Calculated properties

## RuCd8Hg7Se8S8 (space group P1, #1)
r²SCAN+rVV10 results
bulk modulus: 52 GPa

## NbBr2 (space group C2/m, #12)
r²SCAN+rVV10 results
bulk modulus: 20 GPa

## Rh2NbGa (space group I4/mmm)
r²SCAN+rVV10 results
bulk modulus: 238 GPa

## NbScN2 (space group P63/mmc, #194)
r²SCAN results
bulk modulus: 279 GPa

## Co4MgScB4 (space group P4/mmm, #123)
r²SCAN results
bulk modulus: 188 GPa

## LuTe3 (space group Cmcm, #63)
r²SCAN+rVV10 results
bulk modulus: 48 GPa

## DyMn2O5 (space group Pbam)
r²SCAN+U results
bulk modulus: 179 GPa

## Ge2AsTe6 (space group C2/c, #15)
r²SCAN+rVV10 results
bulk modulus: 36 GPa

## NiFeGd2 (space group P63/mmc, #194)
r²SCAN results
bulk modulus: 47 GPa

## V3Ti3Cr2Li4O16 (space group P1, #1)
r²SCAN+U results
bulk modulus: 132 GPa

## La2Sn3 (space group P-1)
r²SCAN results
bulk modulus: 55 GPa

## Na2FeSO4F3 (space group P21/m, #11)
r²SCAN+U results
bulk modulus: 35 GPa

## Ca3Fe2Si4O14 (space group P21/c)
r²SCAN+U results
bulk modulus: 97 GPa

## InPd6Mg (space group Fm-3m, #225)
r²SCAN results
bulk modulus: 153 GPa

## Ti6ON5 (space group C2/m, #12)
r²SCAN+rVV10 results
bulk modulus: 283 GPa